Computed values

With PBE+U, we obtain for Ba3ZrTiSnO9 [Amm2] (remark: doubtful: the cell and its end members may not have kept one structure) an energy of mixing from Ba3Ti2SnO9 and Ba3Zr2SnO9 in the Cmmm structure of 1.417 meV/atom.